## reaction NiCp(NO)* → Ni(NO)* + (Cp)* on Ni/Si-terminated NiSi(111) precovered with 7.8 Ni per nm², cell cross-section 1.16 nm^2
optB88-vdW//rev-vdW-DF2 results
remark: the same calculation in rev-vdW-DF2 missed its lab check on clean surfaces' barriers
activation barrier from the adsorbed reactant: 0.47 eV
energy of the transition state relative to the gas-phase reactant: -2.74 eV

## reaction MoCp2Cl2* → Mo(cyclo[CCHCHCHCH])CpCl2* + H* on Mo(110) precovered with 1.7 (Cp) per nm², cell cross-section 1.75 nm^2
RPBE//rev-vdW-DF2 results
remark: an adsorbed state may be short-lived; the barrier may be too low, as DFT didn't follow the whole path
activation barrier from the adsorbed reactant: 0.54 eV